Calculations on the band of the bend of CH bonded to two C and Hf (the 5th highest in wavenumber of 6 such; 2 modes per cell) at the reacting site before the step O-Hf(C5H5)(NMe2)(OH)* + H2O → O-Hf(C5H5)(OH)2* + HNMe2 (earlier: HfCp(NMe2)3 binds at O-H and loses NMe2 as HNMe2, then H2O replaces the grafted group's NMe2 with OH, releasing HNMe2) on hydroxylated α-cristobalite SiO2(101) (single silanols, 4.9 OH/nm²) (1.6 nm² supercell) with rev-vdW-DF2 (remark: such values missed their lab check in r2SCAN+rVV10) yield an intensity-weighted band centre (harmonic) of 891 cm-1.
With DFT (PBEsol), we obtain for the band of the rock of CH3 bonded to C (mixed with the twist of CH2 bonded to C and Zn; the lower in wavenumber of 2 such; 2 modes per cell) at the reacting site after the step O-H* + ZnEt2 → O-ZnEt* + C2H6 on OH-terminated amorphous InGaZnO4 (6.9 OH nm⁻²) (1.2 nm² supercell) (remark: such values missed their lab check in r2SCAN+rVV10; one small patch, and a learned potential made the glass; the product may have lower forms) an intensity-weighted band centre (harmonic) of 923 cm-1.
Calculations on the band of the skeletal bend at C bonded to O and Ru (mixed with the skeletal bend at Ru bonded to C and 9 Ru; 2 modes per cell) at the reacting site after the step W(CO)6 → W(CO)5* + CO* on bare Ru(0001) (1.0 nm² cell) with DFT (PBEsol) (remark: such values missed their lab check in r2SCAN+rVV10; the product may have lower forms) yield an intensity-weighted band centre (harmonic) of 416 cm-1.
Calculations on the band of the C-C stretch of CH3 bonded to C (the 3rd highest in wavenumber of 3 such; 2 modes per cell) at the reacting site after the step Si-H* + Mo(NtBu)2(NMe2)2 → Si-Mo(NtBu)2(NMe2)* + HNMe2 on Si(100)-(2×1), with one H on each dimer atom (1.2 nm² cell) with r2SCAN+rVV10 (remark: the product may have lower forms) yield an intensity-weighted band centre (harmonic) of 815 cm-1 and a vibrational wavenumber in the harmonic approximation with hydrogen exchanged for deuterium of 704 cm-1.
With rev-vdW-DF2, we obtain for the band of the N-C stretch of CH2 bonded to C and N (mixed with the N-C stretch of CH3 bonded to N; the higher in wavenumber of 2 such; one mode per cell) at the reacting site before the step N-Hf(NH2)(NEtMe)2* + NH3 → N-Hf(NH2)2(NEtMe)* + HNEtMe (earlier: Hf(NEtMe)4 binds at N-H and loses NEtMe as HNEtMe, then NH3 replaces the grafted group's NEtMe with NH2, releasing HNEtMe) on β-Si3N4(0001) with 6.0 NH2 and 6.0 NH per nm² (1.5 nm² cell) (remark: such values missed their lab check in r2SCAN+rVV10) a harmonic vibrational frequency of 1141 cm-1.
With DFT (PBEsol), we obtain for the band of the symmetric Mo-O stretch of O bonded to three Mo (8 modes per cell) on Mo(110) with 0.5 ML O in threefold hollows, (2×1) (1.1 nm² supercell) (remark: such values missed their lab check in r2SCAN+rVV10) an intensity-weighted band centre (harmonic) of 594 cm-1.
Calculations on the band of the skeletal bend at La bonded to eight O (mixed with the Hf-O stretch of OH bonded to Hf and two La; bend of OH bonded to three La; one mode per cell) at the reacting site after the step O-H* + HfCl4 → O-HfCl3* + HCl on hydroxylated (0001) face of La2O3 in the hexagonal phase with an areal density of 10.0 OH per nm² (1.2 nm² supercell) with rev-vdW-DF2 (remark: such values missed their lab check in r2SCAN+rVV10; one of several forms of this termination; the product may have lower forms) yield a harmonic vibrational frequency of 461 cm-1.
With DFT (PBEsol), we obtain for the band of the antisymmetric Ru-C stretch of CH bonded to two C and Ru (mixed with the skeletal bend at C bonded to three C and Ru; skeletal bend at CH bonded to two C and Ru; the lower in wavenumber of 2 such; one mode per cell) at the reacting site after the step Ru(EtCp)2 → C14H17Ru* + H* (Ru(EtCp)2 dissociates at a C-H bond of an ethyl's CH3) on Ir(111), with a quarter layer of O in fcc hollows (2×2) (1.0 nm² supercell) (remark: such values missed their lab check in r2SCAN+rVV10; the product may have lower forms) a harmonic vibrational frequency of 406 cm-1.
With r2SCAN+rVV10, we obtain for the band of the Mo-F stretch of F bonded to Mo (mixed with the Al-O stretch of OH bonded to two Al; one mode per cell) at the reacting site before the step O-H* + (O)2MoF4* → (O)3MoF3* + HF (earlier: MoF6 binds at O-H and loses F as HF, then the grafted group loses F as HF to another O-H) on hydroxylated α-Al2O3(0001), with 15.3 bridging OH per nm² (1.4 nm² cell) (remark: such values missed their lab check in r2SCAN+rVV10; less sure, as it couples to atoms that were held) a harmonic vibrational frequency of 581 cm-1.
Calculations on Ga_In-C_O in cubic indium(III) oxide (charge +2, C1 symmetry, local vibrational mode: the 2nd highest of 3 found about its light atoms) with DFT (r2SCAN) (remark: its lab check passed, but had no case like this) yield a harmonic frequency of 1390 cm-1 and a harmonic LVM frequency (defect carbon as ¹³C instead of ¹²C) of 1357 cm-1.
Calculations on H_i-Al_Ge in diamond-cubic germanium (at the measured lattice, charge 0, Cs symmetry, local vibrational mode: the 3rd highest of 5) with DFT (r2SCAN) (remark: the cell may be too small) yield a harmonic frequency of 409 cm-1, a harmonic wavenumber for a supercell of 64 lattice sites with single-k-point sampling of 412 cm-1 and a harmonic LVM frequency ω after D-for-H substitution at the defect of 407 cm-1.
With RPBE at r2SCAN's lattice, we obtain for Mg_Hf-C_O in ferroelectric orthorhombic hafnia (charge +2, at a 3-fold site of O, C1 symmetry, local vibrational mode: the 3rd highest of 3) (remark: its lab check passed, but had no case like this; may lie within the host's longitudinal optical band) a harmonic frequency of 786 cm-1.
With DFT (r2SCAN), we obtain for H_i-Ti_Al in wurtzite aluminum nitride (charge -1, Cs symmetry, local vibrational mode: the highest of 3, mainly a stretch of Ti-H) a harmonic frequency of 1855 cm-1 and a harmonic LVM frequency ω after D-for-H substitution at the defect of 1325 cm-1.
With RPBE at r2SCAN's lattice, we obtain for W on Hf's site next to interstitial H in HfZrO4 (Pc) (polar orthorhombic phase, Hf and Zr in alternate (001) planes, charge -2, C1 symmetry, local vibrational mode: the highest of 3, mainly a stretch of W-H) a harmonic frequency of 1961 cm-1.